DFT results

HSE06 on r²SCAN geometries run on glassy InGaZnO4, O atom (bonded to 2 Ga and 1 Zn; 3.90 Å from the defect) at interstitial H (charge +1; as a hydroxyl; nearest metals Ga at 2.4 Å, Zn at 2.5 Å, In at 2.7 Å, Ga at 2.8 Å and In at 3.1 Å) (remark: such values missed their lab check; a learned potential made the glass) finished: NQCC C_Q for ¹⁷O = 5.40 MHz